A Zn_Zr center in HfZrO4 (space group P2_1) (atomically ordered alloy) was studied in r²SCAN (remark: this charge state isn't settled), where its closest zinc–oxygen distance, charge state +1 equals 1.99 Å and its distance of the Zn atom from the lattice site, charge +1 equals 0.21 Å.